- hexagonal GeNb$_3$Si$_2$Ti$_3$ in P$\bar{6}$2m, (10$\bar{1}$0) face, 5.9 Å film: r2SCAN meta-GGA surface energy σ 2.71 J/m^2